Computed values

α-quartz SiO2 (P3221), B on Si's site next to C on O's site, charge +1, C1 symmetry, local vibrational mode: the 3rd highest of 4
functional: RPBE at r²SCAN's lattice
remark: its lab check passed, but had no case like this
harm. freq.: 1272 cm-1

diamond cubic Si, pair made of B at a substitutional site and In at a substitutional site, charge -1, C3v symmetry, local vibrational mode: the only one, 2-fold degenerate
functional: RPBE at r²SCAN's lattice
ω_harm (64-site cell, 1 k-point): 659 cm-1

hydroxylated m-HfO2(-111) with 2.3 terminal OH, 2.3 bridging OH and 2.3 adsorbed H2O per nm², band of the O-H stretch of hydrogen-bonded OH bonded to two Hf (3 modes per cell), 1.3 nm² surface cell
functional: rev-vdW-DF2
remark: such values missed their lab check in r2SCAN+rVV10
intensity-weighted average harmonic wavenumber: 3403 cm-1

gaseous LaH3⁻, doublet, anion of: lanthanum trihydride
functional: ωB97X-D3(BJ)
ω_harm (mode 1 of 6, numbered by increasing wavenumber): 349 cm-1
ω_harm (mode 2 of 6, numbered by increasing wavenumber): 434 cm-1
ω_harm (mode 3 of 6, numbered by increasing wavenumber): 435 cm-1
ω_harm (mode 4 of 6, numbered by increasing wavenumber): 1158 cm-1
ω_harm (mode 5 of 6, numbered by increasing wavenumber): 1160 cm-1
ω_harm (mode 6 of 6, numbered by increasing wavenumber): 1218 cm-1

α-Al2O3 (No. 167), pair made of a C-on-Al substitution and a Mg-on-Al substitution, charge 0, C1 symmetry, local vibrational mode: the highest of 3, mainly a stretch of O-C
functional: HSE06 at r²SCAN's lattice
remark: its lab check passed, but had no case like this
harm. freq.: 1515 cm-1

gaseous H2S, name: hydrogen sulfide
functional: ωB97X-D3(BJ)
ω_harm (mode 1 of 3, numbered by increasing wavenumber): 1228 cm-1
ω_harm (mode 2 of 3, numbered by increasing wavenumber): 2763 cm-1
ω_harm (mode 3 of 3, numbered by increasing wavenumber): 2776 cm-1

(0001) surface of GaN with three quarters of the outermost gallium atoms bonded to NH2 and the remainder to NH3, band of the Ga-N stretch of NH2 bonded to Ga (mixed with the torsion of NH2 bonded to Ga; motion of the slab's own bonds; 10 modes per cell), 1.0 nm² surface cell
functional: GGA-PBEsol
remark: the slab has an unscreened polarization field
intensity-weighted average harmonic wavenumber: 539 cm-1

fully passivated Ge(100)-2×1 with one OH on each dimer atom along one side of the row and one H on each along the other, gain peak (mostly the umbrella of CH3 bonded to Si) in the infrared difference spectrum (after less before, reacting groups only, field normal to the surface, 20 cm-1 line width) of the step O-H* + SiMe3(NMe2) → O-SiMe3* + HNMe2, 1.3 nm² surface cell
functional: r²SCAN+rVV10
remark: the product may have lower forms
harm. freq.: 1265 cm-1

HfZrO4 (No. 7), interstitial N atom, polar orthorhombic phase, Hf and Zr in alternate (001) planes, charge +3, C1 symmetry, local vibrational mode: the highest of 2
functional: HSE06 at r²SCAN's lattice
remark: its lab check passed, but had no case like this
harm. freq.: 1081 cm-1

AlN(10-10), with one NH2 on each top Al and one H on each top N, band of the rock of NH2 bonded to Al (3 modes per cell) at the reacting site after the step N-H* + MoO2Cl2 → N-MoO2Cl* + HCl, 0.9 nm² cell
functional: GGA-PBEsol
remark: the product may have lower forms; less sure, as it couples to atoms that were held
intensity-weighted average harmonic wavenumber: 745 cm-1

hydroxylated bixbyite In2O3(111) slab carrying 3.4 bridge-bonded OH per nm², band of the symmetric C-H stretch of CH3 bonded to Si (3 modes per cell) at the reacting site after the step O-H* + SiMe3(NMe2) → O-SiMe3* + HNMe2, 1.8 nm² surface cell
functional: rev-vdW-DF2
remark: such values missed their lab check in r2SCAN+rVV10; the product may have lower forms
intensity-weighted average harmonic wavenumber: 2914 cm-1

4H-SiC (No. 186), pair made of a Si-on-C antisite defect and a vanadium-on-Si substitution, 4H polytype, charge +2, Cs symmetry, local vibrational mode: the 3rd highest of 5, mostly of atoms other than the defect's Si, in a phonon gap
functional: PBEsol at r²SCAN's lattice
remark: its lab check passed, but had no case like this
harm. freq.: 677 cm-1

monoclinic ZrO2 (No. 14), pair made of a Ga-on-Zr substitution and a N-on-O substitution, charge +2, at a 3-fold site of O, C1 symmetry, local vibrational mode: the only one
functional: HSE06 at r²SCAN's lattice
remark: its lab check passed, but had no case like this
harm. freq.: 1047 cm-1

gaseous TiO(OH), name: hydroxooxotitanium
functional: ωB97X-D3(BJ)
ω_harm (mode 1 of 6, numbered by increasing wavenumber): 120 cm-1
ω_harm (mode 2 of 6, numbered by increasing wavenumber): 413 cm-1
ω_harm (mode 3 of 6, numbered by increasing wavenumber): 437 cm-1
ω_harm (mode 4 of 6, numbered by increasing wavenumber): 685 cm-1
ω_harm (mode 5 of 6, numbered by increasing wavenumber): 1043 cm-1
ω_harm (mode 6 of 6, numbered by increasing wavenumber): 3988 cm-1

zinc-blende SiGe, pair made of an interstitial F atom and an interstitial H atom, an ordered alloy, charge 0, C3v symmetry, local vibrational mode: the highest of 5, mainly a stretch of Ge-H
functional: HSE06 at r²SCAN's lattice
remark: rough, as the stretch pulls hard on its neighbours
ω_harm (64-site cell, 1 k-point): 1998 cm-1

gaseous AsOBr, name: bromooxoarsenic
functional: ωB97X-D3(BJ)
ω_harm (mode 1 of 3, numbered by increasing wavenumber): 222 cm-1
ω_harm (mode 2 of 3, numbered by increasing wavenumber): 315 cm-1
ω_harm (mode 3 of 3, numbered by increasing wavenumber): 1072 cm-1